* Al4 Fe3 Zn1 (space group P4/mmm, No. 123): DFT-r2SCAN length of lattice vector a 4.042 Å, c lattice constant 6.274 Å
* Cd4 Hg1 Se8 Zn3 (space group P3m1, No. 156), Se-site S (site 4 of 8), 1 in 24: DFT-r2SCAN length of lattice vector a 4.194 Å, c lattice constant 27.77 Å, average nearest-neighbor distance at the 4-coordinate dopant site 2.487 Å, per-atom volume change ΔV/V_0 -0.546 %
* Pd1 Se2 (space group Pbca, No. 61), Pd-site Mn, 1 in 8: DFT-PBEsol length of lattice vector a 6.091 Å, lattice parameter b 6.091 Å, c lattice constant 6.091 Å, average nearest-neighbor distance at the 6-coordinate dopant site 2.370 Å, per-atom volume change ΔV/V_0 -2.359 %
* K2 Nb1 O6 Sn1 (space group Fm-3m, No. 225), Sn-site Pb, 1 in 4: DFT-r2SCAN length of lattice vector a 8.129 Å, average nearest-neighbor distance at the 6-coordinate dopant site 2.125 Å, per-atom volume change ΔV/V_0 1.687 %
* chalcopyrite AgInTe2: DFT-r2SCAN length of lattice vector a 6.524 Å, c lattice constant 12.82 Å; vs experiment: a = 6.4 Å (chalcopyrite, X-ray diffraction)
* Mg2 Sr1 Zn2 (space group I4/mmm, No. 139): DFT-r2SCAN length of lattice vector a 4.458 Å, c lattice constant 12.08 Å, ρ_calc 3.692 g/cm^3, mean nearest-neighbor separation 2.827 Å, minimum atomic pair distance r_min 2.532 Å
* Ga1 In3 S2 Se2 (space group Pm, No. 6), S-site As (site 1 of 4), 1 in 8: r2SCAN+D3(BJ) length of lattice vector a 6.773 Å, lattice parameter b 3.904 Å, c lattice constant 16.15 Å, average nearest-neighbor distance at the 3-coordinate dopant site 2.523 Å, per-atom volume change ΔV/V_0 0.042 %
* K2Li2ThS4 (space group C2/m): DFT-HSE06 length of lattice vector a 14.96 Å, lattice parameter b 4.144 Å, c lattice constant 7.559 Å, ρ_calc 3.425 g/cm^3, mean nearest-neighbor separation 2.669 Å, conventional unit-cell parameter β 110.6 °
* η2-AlCu (space group C2/m): DFT-r2SCAN length of lattice vector a 11.97 Å, lattice parameter b 4.059 Å, c lattice constant 6.845 Å
* Al2 Co2 Ir1 Mn2 Pt1 (space group P-4m2, No. 115), Co-site Fe (site 1 of 2), 1 in 8: DFT-PBEsol length of lattice vector a 4.150 Å, c lattice constant 5.867 Å, average nearest-neighbor distance at the 8-coordinate dopant site 2.527 Å, per-atom volume change ΔV/V_0 -0.191 %
* Pd2Se3 (space group R-3c): DFT-PBEsol length of lattice vector a 6.466 Å, c lattice constant 16.41 Å
* Ag1 Bi1 Ca1 Sr1 (space group F-43m, No. 216), Ag-site Cu, 1 in 8: DFT-r2SCAN length of lattice vector a 7.829 Å, average nearest-neighbor distance at the 8-coordinate dopant site 3.363 Å, per-atom volume change ΔV/V_0 -0.499 %
* magnetite (Fe3O4), Fe-site Zr (4-fold site), 1 in 12: DFT-r2SCAN length of lattice vector a 8.502 Å, average nearest-neighbor distance at the 4-coordinate dopant site 1.980 Å, per-atom volume change ΔV/V_0 1.835 %
* BaSrHfNbO6 (space group F-43m): DFT-r2SCAN length of lattice vector a 8.217 Å
* Al1 Nb1 Pd2 (space group P4/mmm, No. 123), Al-site Hg, 1 in 8: DFT-r2SCAN length of lattice vector a 2.881 Å, c lattice constant 7.391 Å, average nearest-neighbor distance at the 12-coordinate dopant site 2.770 Å, per-atom volume change ΔV/V_0 1.607 %
* Pt3 S1 Se3 Te2 (space group Cm, No. 8), Te-site Sb (site 2 of 2), 1 in 12: r2SCAN+D3(BJ) length of lattice vector a 12.13 Å, lattice parameter b 3.815 Å, c lattice constant 8.435 Å, average nearest-neighbor distance at the 3-coordinate dopant site 2.644 Å, per-atom volume change ΔV/V_0 -0.857 %
* Mg1 O4 V2 (space group Imma, No. 74), Mg-site Ag, 1 in 4: DFT-r2SCAN length of lattice vector a 5.923 Å, lattice parameter b 5.972 Å, c lattice constant 8.480 Å, average nearest-neighbor distance at the 6-coordinate dopant site 2.311 Å, per-atom volume change ΔV/V_0 2.088 %
* Cr5 N4 Nb3 (space group P4mm, No. 99), Cr-site vanadium (site 2 of 5), 1 in 20: DFT-r2SCAN (remark: doubtful) length of lattice vector a 3.014 Å, c lattice constant 14.67 Å, mean separation between the doped site and its nearest neighbour (NN) 2.095 Å, per-atom volume change ΔV/V_0 0.120 %
* Cr2 Mo1 N4 W1 (space group P3m1, No. 156), N-site F (site 3 of 8), 4.17% F: DFT-r2SCAN length of lattice vector a 2.801 Å, c lattice constant 21.70 Å, average nearest-neighbor distance at the 6-coordinate dopant site 2.309 Å, per-atom volume change ΔV/V_0 1.335 %
* Bi1 Sb1 Se1 Te2, atomically thin sheet: DFT-r2SCAN length of lattice vector a 4.268 Å, out-of-plane distance between the outermost atoms 7.146 Å
* As2 Cd1 (space group I4122, No. 98), As-site Sb, 1 in 16: DFT-r2SCAN length of lattice vector a 8.093 Å, c lattice constant 4.734 Å, average nearest-neighbor distance at the 4-coordinate dopant site 2.744 Å, per-atom volume change ΔV/V_0 1.515 %
* Al1 As4 Ga1 In2 (space group R3m, No. 160): DFT-r2SCAN length of lattice vector a 4.163 Å, c lattice constant 40.98 Å
* CaMgS2, (001) film, about 8 Å thick (on the ordered crystal's own axes): DFT-PBEsol length of lattice vector a 4.033 Å, lattice parameter b 15.79 Å, mean nearest-neighbor separation 2.535 Å, out-of-plane distance between the outermost atoms 5.667 Å
* S7 Se1 Zr4 (space group Cm, No. 8): HSE06+D3 length of lattice vector a 12.14 Å, lattice parameter b 7.348 Å, c lattice constant 8.802 Å, ρ_calc 3.910 g/cm^3, mean nearest-neighbor separation 2.562 Å, conventional unit-cell parameter β 133.7 °